Simulation summary

Compound; Space group; System; Functional; Result
tetragonal NiPtAl4; P4/mmm; superlattice with a 1 + 1 repeat; SCAN+rVV10; average volume per atom 15.7 Å³ per atom
hexagonal Co4PtNi; P6/mmm; -; LDA; "D(E) averaged from about 0.4 eV below to about 0.4 eV above E_F 1.136 states/eV per atom; spin polarization near the Fermi level -63.46 %; maximum local spin moment 1.685 μB; orbital moment of the most magnetic element 0.045 μB"